Calculated properties

The S_O defect in ordered Hf₀.₅Zr₀.₅O₂ (space group Pc, No. 7) (at an O site coordinated by 2 Hf and 1 Zr (mean distance 2.11 Å), magnetic moment 1 μB in charge state +3 and 0 μB in charge state +2, metastable configuration in charge state +2) was studied in HSE06 hybrid DFT (remark: one charge is never the lowest (negative U)), where its trap level Et − Ev (+3/+2) equals 0.86 eV and its trap depth Ec − Et (+3/+2) equals 4.76 eV. Within HSE06 hybrid DFT, the (F_O + Ca_Y) complex in C-type Y₂O₃ (ground-state configuration in each charge state) (remark: not checked against measurements) is found to have a trap level Et − Ev (+1/0) of 0.36 eV, a ∂(ε(+1/0) − E_VBM)/∂P of -10 meV/GPa and a pressure derivative of the (+1/0) level depth below the conduction-band minimum of 39 meV/GPa. The Tc_Al defect in AlN (M_tot = 1 μ_B at q = +1, M_tot = 0 μ_B at q = 0) was studied in DD-r2SCAN, where its trap level Et − Ev (+1/0) equals 3.36 eV and its trap depth Ec − Et (+1/0) equals 3.29 eV. The (V_O + Al_Sc) complex in cubic Sc₂O₃ (ground-state configuration in each charge state) was studied in HSE06 hybrid DFT (remark: its two charges lie on unlike sites or axes; not checked against measurements), where its trap level Et − Ev (+2/+1) equals 3.80 eV, its ∂(ε(+2/+1) − E_VBM)/∂P equals -13 meV/GPa and its pressure derivative of the (+2/+1) level depth below the conduction-band minimum equals 21 meV/GPa. The (V_O + F_O) complex in alpha-quartz SiO₂ (space group P3₂21, No. 154) (M_tot = 0 μ_B at q = +3, M_tot = 1 μ_B at q = +2, metastable state at q = +2) was studied in DD-r2SCAN (remark: one charge is never the lowest (negative U); the pair isn't bound at some charges; an unsure charge correction), where its trap level Et − Ev (+3/+2) equals 4.78 eV and its trap depth Ec − Et (+3/+2) equals 5.80 eV. Within DD-r2SCAN, the Taᵢ defect in GaAs (ground-state configuration in each charge state) is found to have a trap level Et − Ev (+1/0) of 1.26 eV, a ∂(ε(+1/0) − E_VBM)/∂P of -9 meV/GPa and a pressure derivative of the (+1/0) level depth below the conduction-band minimum of 123 meV/GPa. Co on Sn's site in rutile SnO2 (space group P42/mnm) (in its lowest form at each charge) was studied in DD-r2SCAN (remark: the spin is unsure; not checked against measurements), where its trap level Et − Ev (+1/0) equals 0.51 eV, its ∂(ε(+1/0) − E_VBM)/∂P equals -1 meV/GPa and its pressure derivative of the (+1/0) level depth below the conduction-band minimum equals 55 meV/GPa. Within HSE06 hybrid DFT, the (Sn_Hf + C_O) complex in monoclinic HfO₂ (space group P2₁/c, No. 14) (3-fold Hf-coordinated O site, mean distance 2.08 Å, total magnetic moment 2 μB for q = 0 and 1 μB for q = -1, metastable configuration for q = -1) (remark: one charge is never the lowest (negative U); the spin is unsure) is found to have a trap level Et − Ev (0/−1) of 3.15 eV and a trap depth Ec − Et (0/−1) of 2.57 eV. The Cd_Hf defect in tetragonal HfSiO₄ (space group I4₁/amd, No. 141) was studied in HSE06 hybrid DFT (remark: the host's gap may be too narrow), where its trap level Et − Ev (0/−2) equals 1.01 eV and its trap depth Ec − Et (0/−2) equals 6.23 eV. The Arᵢ defect in cubic BN was studied in HSE06 hybrid DFT (remark: the carriers may be the host's own; a lower state may be missing; the host's gap may be too narrow; not converged with the cell's size; this method missed its lab check), where its trap level Et − Ev (+2/+1) equals 2.56 eV, its trap depth Ec − Et (+2/+1) equals 3.23 eV, its trap level Et − Ev (+1/0) equals 3.07 eV, its trap depth Ec − Et (+1/0) equals 2.72 eV, its trap level Et − Ev (0/−2) equals 4.86 eV and its trap depth Ec − Et (0/−2) equals 0.93 eV. The (Hᵢ + Hf_Al) complex in corundum (Al₂O₃) (M_tot = 0 μ_B at q = 0, M_tot = 1 μ_B at q = -1) was studied in r2SCAN meta-GGA (remark: this method missed its lab check), where its trap level Et − Ev (0/−1) equals 6.77 eV and its trap depth Ec − Et (0/−1) equals 0.38 eV. Within dielectric-dependent range-separated hybrid r2SCAN, the Ga adatom defect in free-standing monolayer WSe₂ (2H phase) (remark: a charge is only barely stable; such values missed their lab check) is found to have a trap level Et − Ev (0/−1) of 2.50 eV, a trap depth Ec − Et (0/−1) of 0.08 eV and a vacuum-referenced (0/-1) charge transition level of -3.27 eV. Au on Zr's site in ZrSiO4 (space group I41/amd) was studied in G0W0 from r2SCAN + r2SCAN relaxation energies (remark: spin-orbit coupling matters here, and is left out; less sure for a partly filled d or f shell; the host's gap may be too narrow; a doubtful quasiparticle; not converged with the cell's size; not checked against measurements), where its trap level Et − Ev (0/−1) equals 1.79 eV. Within r2SCAN with HSE06 band edges + a polaron self-interaction correction, the Sc_Zn defect in cubic ordered ZnSe₀.₂₅S₀.₇₅ (space group P4̄3m, No. 215) (ordered alloy) (remark: less sure for a partly filled d or f shell; the host's gap may be too narrow; this method missed its lab check) is found to have a trap level Et − Ev (+1/0) of 2.53 eV and a trap depth Ec − Et (+1/0) of 0.50 eV. Within PBEsol on r2SCAN geometries, one excess Ag atom in hydrogenated a-SiCN at 21 at.% H (average of the lowest-energy sites of the cells) (remark: not checked against measurements; the glass is a bond-switching model; the guest binds to a flaw of the glass in some cells) is found to have a trap level Et − Ev (+1/−1) of 1.24 eV. Within DD-r2SCAN, the (Nᵢ + N_C) complex in 4H-SiC (ground-state configuration in each charge state) (remark: the pair may not be bound; not checked against measurements) is found to have a trap level Et − Ev (+2/+1) of 0.41 eV, a ∂(ε(+2/+1) − E_VBM)/∂P of 4 meV/GPa and a pressure derivative of the (+2/+1) level depth below the conduction-band minimum of -1 meV/GPa.